First-principles data

Compound; Space group; Method; Remark; Result
Ca₂PbSb₂; Immm, No. 71; HISS; -; average volume per atom 30.4 Å^3/atom
LuTl2InCl6; R3; PET-OMat-S (machine-learned potential); without LO-TO splitting; ω_max(Γ) 258 cm^-1